Q: What does GGA-PBEsol give for a (100) slab of CdHg2SSe2 (Cmc21) (12.8 Å slab)?
A: The ionization potential (IP) is 5.59 eV.

Q: What does r2SCAN meta-GGA give for a (110) slab of NiSc3Zn2 (P4/mmm) (9.1 Å slab)?
A: The nearest-neighbor distance averaged over all atoms is 2.689 Å, the z_max − z_min of the slab's atomic positions is 7.076 Å and the shortest interatomic contact is 2.520 Å.

Q: What does r2SCAN meta-GGA give for a neutral C interstitial in LaZnAl (C2/m) (24-atom cell)?
A: The near-Fermi-level density of states (DOS, window half-width ≈ 0.4 eV) is 0.465 states/eV per atom.

Q: What does r2SCAN meta-GGA give for AgAu4Cu2Sn5 (P3m1)?
A: The near-Fermi-level density of states (DOS, window half-width ≈ 0.4 eV) is 0.365 states/eV per atom.

Q: What does r²SCAN+rVV10 give for a (100) slab of Pb3SSeTe (C2/m) (19.5 Å slab) (remark: doubtful: it includes the strain energy of another functional's geometry)?
A: The surface energy σ is 0.49 J/m^2.

Task: estimate the r2SCAN meta-GGA result for BiLiSe (P21/m).
Answer: unit cell dimension a 4.719 Å, b-axis lattice constant 4.592 Å, unit-cell edge length c 7.595 Å, theoretical density 5.950 g/cm³, nearest-neighbor distance averaged over all atoms 2.612 Å and average distance between Se and its 5 nearest neighbours 2.611 Å

Task: estimate the GGA-PBEsol result for HfN4Nb2Zr (P3m1).
Answer: lowest zone-center optical phonon frequency (negative if imaginary) 101.0 1/cm

Q: What does GGA-PBEsol give for Ag5Au3Ca2In4Mg2 (Cm)?
A: The formation energy is -0.34 eV atom⁻¹.